Computed values

Formula & Case & Functional & Remark & ΔE vs. Cl(ads) [eV] \\
\hline
interstitial Cl in the subsurface of Al-terminated NiAl(100) & Cl coverage of 1.5 atoms/nm², most favorable site 2.15 to 4.3 Å beneath the surface & rev-vdW-DF2 & this method missed its lab check on pure metals; a host atom moved far off its site; metastable, as a structure with a displaced host atom lies over 1 eV lower & 7.15 \\